1. initially bare bixbyite In2O3(111), after adsorbing 3.4 HF per nm², 1.78 nm² cell: rev-vdW-DF2//r²SCAN+rVV10 (remark: a rebuilt layer, which a real surface needn't reach) change in the vacuum level from the unmodified surface, with potentials aligned deep in the slab 0.00 eV